Calculated properties

At the rev-vdW-DF2 level, (CH3)2NNH2(ads) on CO-precovered Ru(0001) with a CO areal density of 9.8 × 10^14 cm⁻² (A = 1.02 nm²) (remark: this method missed its lab check on clean surfaces; the layer rearranges into a higher form than its reference, and a lower one may exist) shows an adsorption energy, with more negative values meaning stronger binding of -1.54 eV and a change in adsorption energy relative to the clean surface (positive = weaker binding) of 0.26 eV.